DFT results

Ga-Zn-O in the amorphous phase (Ga:Zn at. ratio 1:5), Zn atom (bonded to 4 O; 3.10 Å from the defect) at an O vacancy holding two H (charge +2; as one H on metal and a hydroxyl; the missing O was bonded to 1 Ga and 3 Zn; nearest metals Ga at 1.8 Å, Zn at 1.9 Å, Zn at 2.5 Å, Ga at 3.2 Å and Zn at 3.2 Å) by HSE06 on r2SCAN geometries (remark: such values missed their lab check; a learned potential made the glass) => quadrupole coupling C_Q of ⁶⁷Zn 35.2 MHz
amorphous In-Ga-Zn oxide (In:Ga:Zn = 5:1:6), Zn atom (bonded to 5 O; 3.98 Å from the defect) at an O vacancy holding two H (charge 0; as one H on metal and a hydroxyl; the missing O was bonded to 2 In and 1 Ga; nearest metals Ga at 1.9 Å, In at 2.3 Å, In at 2.5 Å, Zn at 3.2 Å and Zn at 3.8 Å) by LAK on r2SCAN geometries (remark: such values missed their lab check; a learned potential made the glass; it may ionize in a larger cell) => quadrupole coupling C_Q of ⁶⁷Zn -28.6 MHz
In-Zn-O in the amorphous phase (In:Zn at. ratio 1:1), Zn atom (bonded to 4 O at 1.97 to 2.15 Å), melt-quench model no. 6, without defects by HSE06 on r2SCAN geometries (remark: such values missed their lab check; a learned potential made the glass) => quadrupole coupling C_Q of ⁶⁷Zn 22.0 MHz
In-Zn-O in the amorphous phase (In:Zn at. ratio 1:5), Zn atom (bonded to 4 O; 2.76 Å from the defect) at interstitial H (charge -1; as a hydroxyl; nearest metals Zn at 2.4 Å, Zn at 2.5 Å, Zn at 2.7 Å, Zn at 2.8 Å and In at 2.8 Å) by r2SCAN (remark: such values missed their lab check; a learned potential made the glass; it may ionize in a larger cell; metals trap two of the electrons, and in HSE06 such forms are almost never as stable as charge +1; includes a lasting rearrangement of the glass) => quadrupole coupling C_Q of ⁶⁷Zn -25.7 MHz, field-gradient asymmetry η 0.35
Ga-Zn-O in the amorphous phase (Ga:Zn at. ratio 1:1), Zn atom (bonded to 4 O; 2.92 Å from the defect) at an O vacancy holding two H (charge +2; as one H on metal and a hydroxyl; the missing O was bonded to 1 Ga and 2 Zn; nearest metals Ga at 1.7 Å, Zn at 2.1 Å, Zn at 2.1 Å, Zn at 2.9 Å and Zn at 3.8 Å) by HSE06 on r2SCAN geometries (remark: such values missed their lab check; a learned potential made the glass) => quadrupole coupling C_Q of ⁶⁷Zn 27.5 MHz
amorphous In-Zn oxide (In:Zn = 2:1), Zn atom (bonded to 4 O; 3.36 Å from the defect) at interstitial H (charge +1; as a hydroxyl; nearest metals Zn at 2.4 Å, In at 2.8 Å, In at 2.8 Å, In at 2.9 Å and In at 3.2 Å) by LAK on r2SCAN geometries (remark: such values missed their lab check; a learned potential made the glass) => quadrupole coupling C_Q of ⁶⁷Zn -15.7 MHz
non-crystalline InGaZnO4 formed by cooling at 270 kelvin per picosecond, Zn atom (with a share of the trapped electrons; neighbours O at 1.91, 1.94 and 2.07 Å; nearest metal In at 2.66 Å; 1.99 Å from the defect) at an O vacancy with one H 3.5 Å away (charge -1; as H on metal; the missing O was bonded to 1 In and 3 Zn; the metals nearest to the vacant site are In at 1.6 Å, In at 1.8 Å, Zn at 2.0 Å, Zn at 3.6 Å and In at 3.9 Å) by LAK on r2SCAN geometries (remark: such values missed their lab check; a learned potential made the glass; metals trap two of the electrons, and in HSE06 such forms are almost never as stable as charge +1; includes a lasting rearrangement of the glass; the sign means little, as η is near 1) => quadrupole coupling C_Q of ⁶⁷Zn -15.9 MHz, field-gradient asymmetry η 0.96
a-InGaZnO (In:Ga:Zn = 2:1:2), Zn atom (bonded to 4 O; 3.62 Å from the defect) at an O vacancy holding two H (charge 0; as two H on metals; the missing O was bonded to 3 In and 1 Zn; nearest metals In at 2.0 Å, Zn at 2.1 Å, In at 2.2 Å, In at 2.3 Å and Zn at 3.6 Å) by HSE06 on r2SCAN geometries (remark: such values missed their lab check; a learned potential made the glass) => quadrupole coupling C_Q of ⁶⁷Zn -17.5 MHz
a-InGaZnO (In:Ga:Zn = 1:4:1), Zn atom (bonded to 4 O; to 5 O without the defect; 2.39 Å from the defect) at an O vacancy (charge +2; the missing O was bonded to 2 Ga and 1 Zn; nearest metals Ga at 2.3 Å, Zn at 2.4 Å, Ga at 2.6 Å, Ga at 3.5 Å and Ga at 3.6 Å) by r2SCAN (remark: such values missed their lab check; a learned potential made the glass) => quadrupole coupling C_Q of ⁶⁷Zn 32.9 MHz, field-gradient asymmetry η 0.50
amorphous In-Zn oxide (In:Zn = 1:2), Zn atom (bonded to 5 O; 3.80 Å from the defect) at an O vacancy (charge +2; the missing O was bonded to 2 In and 2 Zn; nearest metals In at 2.2 Å, Zn at 2.2 Å, In at 2.3 Å, Zn at 2.8 Å and Zn at 3.4 Å) by r2SCAN (remark: such values missed their lab check; a learned potential made the glass) => quadrupole coupling C_Q of ⁶⁷Zn 25.8 MHz, field-gradient asymmetry η 0.57
In-Zn-O in the amorphous phase (In:Zn at. ratio 1:3), Zn atom (bonded to 4 O; 3.42 Å from the defect) at an O vacancy with one H 2.4 Å away (charge -1; as H on metal; the missing O was bonded to 1 In and 3 Zn; the metals nearest to the vacant site are In at 1.7 Å, Zn at 1.8 Å, Zn at 2.0 Å, Zn at 2.3 Å and In at 3.3 Å) by r2SCAN (remark: such values missed their lab check; a learned potential made the glass; it may ionize in a larger cell; metals trap two of the electrons, and in HSE06 such forms are almost never as stable as charge +1; the sign means little, as η is near 1) => quadrupole coupling C_Q of ⁶⁷Zn -9.8 MHz, field-gradient asymmetry η 0.98
a-InGaZnO (In:Ga:Zn = 1:3:2), Zn atom (bonded to 4 O; 2.97 Å from the defect) at an O vacancy (charge +2; the missing O was bonded to 1 In, 2 Ga and 1 Zn; nearest metals In at 2.0 Å, Ga at 2.3 Å, Zn at 2.4 Å, Ga at 2.4 Å and In at 2.7 Å) by HSE06 on r2SCAN geometries (remark: such values missed their lab check; a learned potential made the glass; includes a lasting rearrangement of the glass; the sign means little, as η is near 1) => quadrupole coupling C_Q of ⁶⁷Zn 16.0 MHz